First-principles data

PBEsol on HSE06 geometries predicts that Ga(Si)-Hᵢ in alpha-quartz silica (charge +1, spin 1/2, about C1 symmetry, nucleus: Ga with 4 O at 1.74 to 1.92 Å, part of the defect, 1.91 Å from the atom with the most spin) (remark: HSE06, which gave the structure, may spread the hole too far; the isotropic part lacks core polarization) has an A_iso(⁶⁹Ga) of -67.9 MHz and a ⁶⁹Ga anisotropic hyperfine parameter b (A∥ = a + 2b) of 2.05 MHz.
HSE06 ΔSCF on r²SCAN+rVV10 geometries gives a surface Ga atom (bonded to 3 O, and to O of the adsorbate; 0.1 Å below the adsorbate-free surface's top heavy atom; Ga-O 1.76 to 1.87 Å, Ga-adsorbate O 1.92 Å) beside reacted acetic acid (split into C2H3O2 (on Ga) and H (on O)) on bare β-Ga2O3(010) (coverage 0.73 per nm²) (remark: its lab check passed, but had no case like this; the surface is metastable, as it has a lower form; other products may be lower) a binding energy offset of the gallium 2p3/2 photoemission peak from the substrate's own peak of -0.13 eV.
one-shot HSE06 on r²SCAN+rVV10 orbitals and geometries gives a free-standing (111) film of 3 cation layers cut from monoclinic (P21/c) HfO2 (bare) (remark: not checked against measurements) a specific surface energy (mean of both faces) of 1.33 J/m^2 and a relative energy ΔE referenced to monoclinic P21/c bulk of 674.3 meV per cation.
transition-state theory on ωB97M-V//r²SCAN+rVV10 gives tricarbonyl(trimethylenemethane)ruthenium adsorbed on a full inhibitor layer of butyltrihydroxysilane (bound by Si(nBu)(OH)3 + NH2* → SiC4H11O3* + NH3; 3.4 per nm²), less one molecule per cell, on a-Si₃N₄ surface bearing 4.3 NH₂ groups and 4.3 NH groups per nm² (surface cell area 1.16 nm²) (remark: not checked against measurements; one patch of a glass that a learned potential made; the reference layer relaxed to a lower form; the slab has a lower form; with estimated vibrations) an Ea(molecular desorption, 250 °C) in the Arrhenius rate law of 0.68 eV, a common logarithm of k_des in s⁻¹ for the molecularly adsorbed species leaving intact at 150 °C of 9.4, a common logarithm of k_des in s⁻¹ for the molecularly adsorbed species leaving intact at 250 °C of 11.0 and a common logarithm of k_des in s⁻¹ for the molecularly adsorbed species leaving intact at 350 °C of 12.0.
ωB97M-V//PBE0-D3(BJ) gives the gas-phase reaction In(iPr-fmd)3 → In(iPr-fmd)2 + iPr-fmd (iPr-fmd: N,N'-diisopropylformamidinato) (remark: not checked against measurements) a bond dissociation enthalpy at 298 K of 352.8 kJ mol⁻¹, a ΔGr at 298 K and 1 bar of 277 kJ mol⁻¹, a ΔGr at 500 K and 1 bar of 224 kJ mol⁻¹ and a ΔGr at 700 K and 1 bar of 171 kJ mol⁻¹.
BEEF-vdW + harmonic transition-state theory on rescaled rev-vdW-DF2 geometries and vibrations gives inward migration of O at the C54-TiSi₂(111) surface with Si termination (axes a < b < c, 1.5 O atoms/nm², from its most stable site on the surface to that up to 2.15 Å deep) (remark: not checked against measurements; the clean surface is partly reconstructed) a decadic logarithm of the 200 °C rate coefficient in s⁻¹ of -9.1, a decadic logarithm of the 300 °C rate coefficient in s⁻¹ of -5.3 and a decadic logarithm of the 400 °C rate coefficient in s⁻¹ of -2.6.
r²SCAN + a Boltzmann size-effect model gives YRh2Si2 (space group I4/mmm) ((111) top surface, current along [1-10], single crystal with fully diffuse surfaces) (remark: not checked against measurements; its bulk resistivity comes from a calculation that missed its lab check) a ρ(295 K) of a square wire, w = h = 5 nm of 69.9 μΩ cm, a ρ(295 K) of a square wire, w = h = 10 nm of 47.6 μΩ cm and a ρ(295 K) of a square wire, w = h = 20 nm of 36.1 μΩ cm.
r²SCAN on PBEsol geometries gives random substitution of silicon by germanium in cubic NiSi₂ (nickel disilicide) (space group #225) (Si-site fraction 9%, overall site fraction 5.8/100) a Fermi-level DOS per atom of 0.28 states/(eV atom).
LC-ωPBE-D3(BJ)/SMD//B3LYP-D4 predicts that Hf–O bond cleavage by HF in the hafnium silicate cluster model Hf(OH)₃-OSi(OH)₃ in aqueous solution (3 additional explicit H₂O, etchant at 1 mol L⁻¹, path starting with binding of the new group at the metal center) (remark: this method missed its lab check; the metal has fewer neighbors than in many solids, so may react far more easily than its film; the metal may hold too few waters; ωB97M-V's barriers on metals are below measured ones; forms with a further bridge, which can be much lower, were left out) has an activation free energy at 25 °C (largest rise from the reactants or any earlier minimum) of 60.8 kJ mol⁻¹ and a log10 of the pseudo-first-order Eyring rate constant per bond in s⁻¹ at 25 °C and 1 mol/L etchant of 2.1.
r2SCAN meta-GGA gives a vacancy of O next to interstitial H in Si2N2O (space group Cmc21) (charge -1, atom: O with 2 Si at 1.62 to 1.64 Å, 3.4 Å from the defect) a QTAIM atomic charge of O in the ground state of -1.65 e and a change in O Bader charge relative to the perfect crystal of -0.01 e.
r²SCAN + Boltzmann transport predicts that tetragonal Sc₂RuIn (space group #123) (remark: this method missed its lab check) has an EMFP at 295 K, ∥ a (ρλ product / phonon-limited resistivity) of 13.1 nm, an electron mean free path λ along c at 295 K, from the ρλ product and the phonon-limited resistivity of 14.0 nm, a current-weighted electron MFP along a at 295 K of 14.1 nm and a current-weighted electron MFP along c at 295 K of 14.4 nm.
optB88-vdW//rev-vdW-DF2 predicts that CH(ads) on N-precovered Ru(0001) with an N areal density of 5.9 × 10^14 cm⁻² (supercell area of 1.02 nm²) (remark: the same calculation in rev-vdW-DF2 missed its lab check on clean surfaces) has a formation energy (reference species: CH₄(g), H₂(g)) of 1.05 eV and a change in adsorbate binding energy from the clean surface (positive = weakened, negative = strengthened) of 0.56 eV.